First-principles data

| compound | symmetry | system | theory | remark | result |
|---|---|---|---|---|---|
| 1T-TaS2 | P-3m1 | - | r2SCAN+rVV10 | - | area-weighted mean surface energy from the Wulff construction 0.37 J/m2; percentage area of the main crystallographic form in the equilibrium habit 42 %; flatness of the crystal's equilibrium form 2.66; degree of elongation of the equilibrium particle shape 1; sphericity of the Wulff shape 0.80; energy of formation for a particle 5 nanometres in size -1.119 eV/atom |
| trigonal Rh4Ni8GeSb8Te7 | P3m1 | - | DFT (r2SCAN) | - | total magnetic moment per atom 0.0 Bohr magnetons per atom |
| tetragonal In2CaO4 | P4_122 | - | DFT (r2SCAN) | - | mass per unit volume 5.66 g/cm^3; cohesive energy per atom 4.81 eV/atom |
| monoclinic AuLiO2 | C2/m | - | DFT (r2SCAN) | - | total magnetic moment per atom 0.0 Bohr magnetons per atom |
| monoclinic MoCu16Y7O32 | C2 | - | r2SCAN+U | - | ΔHf -1.9 eV/atom |
| chalcopyrite BeGeAs2 | - | elements: metals | DFT (r2SCAN) | - | minimum site-exchange energy of two unlike atoms 0.84 eV |
| orthorhombic MgAc2SiN4 (201) surface | Pnma | - | HSE06, as a correction to r2SCAN+rVV10 | - | HSE06 ionisation potential (IP) for the lowest-energy facet 3.24 eV; electron affinity χ calculated with HSE06 1.49 eV |
| orthorhombic KGdC2O6 (001) surface | Pmc2_1 | - | DFT (r2SCAN) | - | specific surface energy 0.5 J/m2 |
| orthorhombic Lu2SrO4 | Pnma | - | DFT (r2SCAN) | - | shear modulus of elasticity 78 GPa; elastic modulus (E) 196 GPa |
| Ho2Ge2O7 | C2/m | (20-1) surface | DFT (r2SCAN) | - | specific surface energy 1.1 J/m2 |
| rhombohedral ordered CdTe0.25S0.75 | R3m | - | r2SCAN+rVV10 | - | mass per unit volume 5.14 g/cm^3; signed distance to the hull of all other phases (positive above) 39 meV/atom; cohesive energy per atom 2.81 eV/atom |
| monoclinic K8Zn4Ge4O17 | P2_1 | - | DFT (r2SCAN) | - | high-frequency dielectric constant ε∞ (r2SCAN) 2.90 |
| monoclinic Ti10Cs3O10N5 | C2/m | - | DFT (r2SCAN) | - | average volume per atom 13 A^3/atom |
| triclinic (C6H10N2)Br2 | P-1 | - | r2SCAN+rVV10 | - | ΔHf -0.2 eV/atom |
| HgZr5N4 | R-3m | - | revTPSS | - | total magnetic moment per atom 0.0 Bohr magnetons per atom |
| monoclinic OsW5NbTa2 (100) surface | C2/m | - | DFT (r2SCAN) | - | specific surface energy 3.2 J/m2 |
| monoclinic K3Bi2P3O12 | C2/c | - | DFT (r2SCAN) | - | calculated bandgap 4.5 eV |
| trigonal BiTe2 (20-21) surface | P-3m1 | - | r2SCAN+rVV10 | perhaps lowered by a distortion | specific surface energy 0.3 J/m2 |
| monoclinic ReMo2Ca2TlO12 | C2/c | - | DFT (r2SCAN) | - | ΔHf -2.4 eV/atom |
| Zn4GeSiO8 | F-43m | - | evGW0 from r2SCAN | - | minimum direct band gap (evGW0) 5.00 eV |
| orthorhombic Pd4CsS2 | Cmmm | - | DFT (r2SCAN) | - | area-weighted mean surface energy from the Wulff construction 0.50 J/m2; percentage area of the main crystallographic form in the equilibrium habit 38 %; flatness of the crystal's equilibrium form 1.55; degree of elongation of the equilibrium particle shape 1.27; sphericity of the Wulff shape 0.88; energy of formation for a particle 5 nanometres in size -0.443 eV/atom |
| orthorhombic ordered NiGe0.5Si0.5 | Pmc2_1 | - | DFT (r2SCAN) | - | average volume per atom 13 A^3/atom |
| hexagonal AgTm6Te2 | P-62m | - | DFT (PBEsol) | - | ΔHf -0.7 eV/atom |
| ZrNb2C2 | Immm | - | DFT (r2SCAN) | - | mass per unit volume 7.06 g/cm^3; signed distance to the hull of all other phases (positive above) 14 meV/atom; cohesive energy per atom 7.50 eV/atom; density of states at the Fermi level 0.29 per eV per atom |